[HSE06] 4H-silicon carbide, Al-for-Si substitution next to a Cl-for-C substitution, 4H polytype, charge +1, spin 1/2, on the hexagonal site of C and the hexagonal site of Si, about Cs symmetry, nucleus: Si with 3 C at 1.83 Å, 1 Cl at 2.48 Å and 3 Si at 2.62 to 2.64 Å, with the most spin: integrated spin magnetization in the atom's Voronoi volume = 0.309 electrons, PAW-sphere s spin population of the atom = 0.015 electrons, l = 1 component of the spin population in the atom's PAW sphere = 0.132 electrons, d contribution to the site's PAW-sphere spin magnetisation = 0.013 electrons
[DD-PBE0 on HSE06 geometries] monoclinic hafnium oxide, Lu-for-Hf substitution next to a Si-for-Hf substitution, charge 0, spin 1/2, about C1 symmetry, nucleus: Lu with 7 O at 2.13 to 2.85 Å, part of the defect, 4.64 Å from the atom with the most spin (remark: a lower, rearranged state exists): integrated spin magnetization in the atom's Voronoi volume = 0.003 electrons